Simulation summary

Ca4Mg (space group P-421c, no. 114), (001) face, 15.4 Å film by WC (remark: doubtful: it includes the strain energy of another functional's geometry) -> surface formation energy 0.8 J m⁻²
Ba2PbF6 (space group Immm, no. 71), (100) face, 8.6 Å film by r2SCAN+SOC (remark: doubtful: it includes the strain energy of another functional's geometry) -> surface formation energy 0.4 J m⁻²
Mg4La2PtAg (space group Amm2, no. 38), (010) face, 11.0 Å film by HISS (remark: doubtful: it includes the strain energy of another functional's geometry) -> surface formation energy 1.0 J m⁻²
Hf2Zr2VN5 (space group C2/m, no. 12), (100) face, 13.7 Å film by HISS (remark: doubtful: it includes the strain energy of another functional's geometry) -> surface formation energy 3.1 J m⁻²
Ta2Nb4CN5 (space group C2/m, no. 12), (100) face, 5.6 Å film by DFT-r2SCAN -> surface formation energy 2.6 J m⁻²
Mg2NbPd3 (space group P4/mmm), (110) surface, 10.3 Å film by DFT-PBEsol -> surface formation energy 1.6 J m⁻²
Ti5AlSb2 (space group I4/mcm, no. 140), (101) face, 9.2 Å film by DFT-HSE06 (remark: doubtful: it includes the strain energy of another functional's geometry) -> surface formation energy 1.7 J m⁻²
BaIrGeO6 (space group P312), (11-20) surface, 7.7 Å film by MACE-MPA-0 (machine-learned potential) (remark: not the ground state) -> surface formation energy 0.7 J m⁻²